With PBEsol, we obtain for Zn6S2TeSe3 (space group P1) a hole mass (harmonic mean over directions) of 0.281 m_e and an energy of mixing from Zn3SSe2 and Zn3STe2 in the Cc structure of 7.642 meV/atom.
Calculations on Sr₆AsPSb₂ (space group Pmm2) with PBEsol yield a hole mass (harmonic mean over directions) of 0.743 m_e, a highest zone-centre vibration of the computed cell of 218.3 cm⁻¹ and an energy of mixing from Sr3AsSb and Sr3PSb in the Pmmn structure of 0.968 meV/atom.
Calculations on Zn₄Sn₃GeN₈ (space group P1) with r2SCAN yield a hole mass (harmonic mean over directions) of 0.309 m_e and an energy of mixing from ZnGeN2 and ZnSnN2 in the Pna21 structure of 9.860 meV/atom.
Calculations on AgLiCdSiSeS₃ (space group P1) with r2SCAN (remark: doubtful) yield a hole mass (harmonic mean over directions) of 0.996 m_e.
Calculations on BeZnGe2As4 (space group C2) with PBEsol yield a hole mass (harmonic mean over directions) of 0.134 m_e.
With WC, we obtain for HgGaAlS3Se (space group P1) a hole mass (harmonic mean over directions) of 0.447 m_e.
With PBEsol+U, we obtain for ZnSiSbAs (space group I2₁2₁2₁) a hole mass (harmonic mean over directions) of 0.104 m_e, a shear modulus (Hill average) of 35.89 GPa, a Young's modulus (Hill average) of 90.69 GPa, a highest zone-centre vibration of the computed cell of 362.3 cm⁻¹, a Poisson's ratio (Hill average) of 0.263 and a longitudinal speed of sound in a polycrystal of 4.727 km/s.
Calculations on Cs₂Cu₆S₂TeSe (space group Cm) with PBEsol yield a hole mass (harmonic mean over directions) of 0.554 m_e and an energy of mixing from CsCu3SSe and CsCu3STe in the P3m1 structure of 2.416 meV/atom.
Calculations on Ca₄NiS₆ (space group R-3c) with r2SCAN yield a hole mass (harmonic mean over directions) of 0.660 m_e.
With MGGAC, we obtain for ScGeBiTe₄ (space group R3m) a hole mass (harmonic mean over directions) of 0.283 m_e.
Calculations on ScIn₃Cr₂O₁₂ (space group Amm2) with r2SCAN (remark: doubtful) yield a hole mass (harmonic mean over directions) of 1.458 m_e.
With EV93, we obtain for MgZn₂Hg₂Se₂Te₃ (space group P1) a hole mass (harmonic mean over directions) of 0.244 m_e.
Calculations on InGa₅Al₄P₆Sb₄ (space group C2) with PBEsol yield a hole mass (harmonic mean over directions) of 0.172 m_e and an energy of mixing from In3Al2P3Sb2 and Ga3Al2P3Sb2 in the Imm2 structure of 0.392 meV/atom.
With PBEsol, we obtain for BaMgBiF (space group P4/nmm) a hole mass (harmonic mean over directions) of 0.326 m_e, a shear modulus (Hill average) of 23.50 GPa, a Young's modulus (Hill average) of 58.80 GPa, an elastic constant C11 of 84.02 GPa and an elastic constant C12 of 18.05 GPa.
Calculations on MgCd₃SeSTe₂ (space group Cm) with r2SCAN yield a hole mass (harmonic mean over directions) of 0.305 m_e, a shear modulus (Hill average) of 15.50 GPa, a Young's modulus (Hill average) of 41.84 GPa, an energy of mixing from MgCd3S2Te2 and MgCd3Se2Te2 in the Cm structure of 0.212 meV/atom, a Poisson's ratio (Hill average) of 0.350 and a longitudinal speed of sound in a polycrystal of 3.666 km/s.
With r²SCAN+SOC, we obtain for Ba₂Bi₂S₅ (space group C2/m) a hole mass (harmonic mean over directions) of 0.326 m_e.